Simulation summary

Q: What does r2SCAN meta-GGA give for In6Se5S (space group Cm) (remark: doubtful: it includes the strain energy of another functional's geometry)?
A: The formation energy is -0.68 eV atom⁻¹.

Q: What does PET-OMat-S (machine-learned potential) give for Al5 Co1 Ni2 Rh2 (space group C2/m)?
A: The formation energy is -0.78 eV atom⁻¹.

Q: What does PBE+D3(BJ) give for Ga1 Sb1 Se2 Te1 (space group Cm)?
A: The average DOS within approximately ±0.4 eV of the Fermi level is 0.294 states/eV per atom.

Task: estimate the DFT (PBEsol) result for Ag1 Cs5 S2 Se1 (space group Cm).
Answer: m_e* 0.33 m0

Task: estimate the DFT (PBEsol) result for a neutral Pt vacancy in PtNiCuAl2 (space group P3m1) (30-atom cell).
Answer: average outward relaxation of the first-neighbor shell around the defect -0.079 Å and largest displacement of a host atom 0.314 Å

Q: What does r2SCAN meta-GGA give for the (010) cadmium diphosphide surface (space group Pna2_1) (8.2 Å thick)?
A: The mean nearest-neighbour (NN) spacing is 2.313 Å, the geometric slab thickness excluding atomic radii is 7.707 Å and the shortest interatomic distance is 2.171 Å.

Q: What does r2SCAN meta-GGA give for the (110) dinickel silicide surface (space group Fm-3m) (13.2 Å thick)?
A: The average DOS within approximately ±0.2 eV of the Fermi level is 0.531 states/eV per atom.

Task: estimate the r2SCAN meta-GGA result for the (001) ordered Mg0.6Zn0.4O surface (space group Immm) (15.0 Å thick).
Answer: ionization potential (IP) 4.43 eV

Task: estimate the SCAN result for ordered Sn0.5Si1.5GeC (space group Cm).
Answer: average DOS within approximately ±0.4 eV of the Fermi level 0.132 states/eV per atom

Q: What does DFT (PBEsol) give for the (0001) hexagonal Ni3Sn surface (8.4 Å thick)?
A: The mean nearest-neighbour (NN) spacing is 2.510 Å, the geometric slab thickness excluding atomic radii is 6.633 Å and the shortest interatomic distance is 2.479 Å.

Task: estimate the DFT-LDA result for Br1 Cl4 Cs2 I1 Ti1 (space group I4mm).
Answer: hole conductivity effective mass (directional harmonic mean) 0.746 m0 and E_mix (ref. Cs2TiBrI5 and Cs2TiBrCl5, both I4mm) 8.099 meV per atom

Task: estimate the PBE0@PBE result for the (10-10) surface of wurtzite ZnO (space group P63mc) (5.7 Å film).
Answer: calculated energy gap 3.72 eV
Experimentally, bulk ZnO (wurtzite, P63mc) has a band gap of 3.37 eV.

Q: What does r2SCAN+SOC give for a sheet of 1T-TiSSe (space group P3m1) (2 layers)?
A: The DOS(E_F) is 0.147 states/eV per atom.

Task: estimate the r2SCAN meta-GGA result for ordered Sc0.25Ga0.5Al0.25N (space group P3m1).
Answer: atomic volume 11.9 Å3/atom

Task: estimate the PET-OMat-S (machine-learned potential) result for the (110) Si4 Ti1 V1 surface (space group F222) (6.1 Å thick).
Answer: surface energy σ 2.32 J/m^2

Task: estimate the MACE-MPA-0 (machine-learned potential) result for a Na substitutional on Sr in Nb1 O6 Sr2 Ti1 (space group I4/m) (1 of 6 replaced).
Answer: substitution energy 1.58 eV

Q: What does vdW-DF-cx give for Ge1 N8 Si4 Zr1 (space group P1)?
A: The m_e* is 0.58 m0.

Task: estimate the DFT (PBE) result for Ga substituting for Sn in PtAuSn2 (space group P-3m1) (1 in 18).
Answer: average DOS within approximately ±0.4 eV of the Fermi level 0.419 states/eV per atom

Q: What does DFT (PBEsol) give for the (010) Ge1 N4 Si2 surface (space group P2_1/m) (4.4 Å thick)?
A: The electron affinity (EA) is 5.24 eV.

Q: What does DFT (PBEsol) give for the (110) Ag1 Al2 Cu1 surface (space group P4mm) (5.9 Å thick)?
A: The WF is 4.45 eV.

Task: estimate the r2SCAN meta-GGA result for the neutral Co vacancy in Co1 Pd1 Te4 (space group P2/m) (relative to the pure elements, supercell of 24 atoms) (remark: doubtful: it includes the strain energy of another functional's geometry).
Answer: formation energy E_f 1.06 eV

Q: What does DFT (PBEsol) give for the (111) surface plane of potassium hexachloromolybdate(IV) (space group Fm-3m) (5.6 Å thick)?
A: The magnetic moment is 0.22 μB/atom.

Q: What does r2SCAN meta-GGA give for the (001) surface of WRuO4 (space group P-421m) (5.7 Å film)?
A: The ionization potential (IP) is 5.69 eV.

Q: What does DFT (PBE) give for the (110) ordered Hf0.5Ti0.5N surface (space group P4/mmm) (6.5 Å thick) (remark: doubtful: it includes the strain energy of another functional's geometry)?
A: The surface energy σ is 1.37 J/m^2.